Computed values

We ran DFT-LDA on the tin silicide SnSi$_3$ (P-4m2) (under an applied pressure of 2 GPa) (remark: doubtful: the gap is so narrow that the bands may be crossed or inverted) and found that its calculated band gap is 0.06 eV.

When the strontium hafnium sulfide Sr$_2$HfS$_4$ (I4/mmm) (cell parameters taken from Ba$_2$HfS$_4$) is calculated with optPBE-vdW, the calculated band gap is 0.89 eV.

We ran DFT (PBEsol) on the yttrium platinum arsenide YPtAs (P6$_3$mc) and found that its calculated band gap is 0.00 eV.

We ran hybrid DFT (HSE06) on LiHfPtAl intermetallic (F-43m) (cell parameters taken from LiHfPtIn) and found that its calculated band gap is 1.52 eV.

When monoclinic Ag$_2$CO$_3$ (shear strain of +0.75% between the [001] and [010] directions) is calculated with HISS, the calculated band gap is 2.89 eV. When unstrained Ag2CO3 (monoclinic, P21/m) is measured, the band gap is 2.5 eV.

We ran DFT-LDA on zinc-blende AlAs (F-43m) and found that its calculated band gap is 1.40 eV. Experiment gives AlAs (F-43m) a band gap of 2.16 eV (approximate).

When WMoAl$_2$ intermetallic (Pm) (cell parameters taken from WMoNi$_2$) is calculated with hybrid DFT (HSE06), the calculated band gap is 0.00 eV.

When the cesium potassium gold phosphide CsKAuP (P2$_1$/m) is calculated with DFT (PBEsol), the calculated band gap is 0.77 eV.